DFT results

a-Ge<sub>31</sub>Sb<sub>33</sub>Se<sub>36</sub> was studied in r²SCAN+rVV10 (remark: a learned potential made the glass), where its ρ equals 5.306 g/cc, its Young's modulus equals 32.234 GPa, its average atomic coordination equals 2.973, its average nearest-neighbor bond length equals 2.614 Å and its per-atom formation energy equals -0.039 eV atom⁻¹.
a-(ZnO)<sub>0.64</sub>(SnO<sub>2</sub>)<sub>0.36</sub> was studied in r²SCAN+rVV10 (remark: a learned potential made the glass), where its ρ equals 6.17 g/cc.